Computed values

At the HSE06 ΔSCF on r2SCAN geometries level, an In atom (with a share of the trapped electrons; neighbours O at 2.15, 2.15 and 2.22 Å; nearest metal Zn at 2.67 Å; 3.53 Å from the defect) at interstitial H (charge -1; as a hydroxyl; nearest metals Zn at 2.4 Å, In at 2.5 Å, Zn at 2.5 Å, Zn at 2.9 Å and Ga at 3.1 Å) in amorphous InGaZnO4 of low density (4.75 g/cm³) (remark: not checked against measurements; a learned potential made the glass; metals trap two of the electrons, and in HSE06 such forms are almost never as stable as charge +1; without the cell's charged background, about 0.2 eV higher per unit of positive charge) shows an In 3d binding energy relative to the average for indium in the defect-free film of -0.31 eV.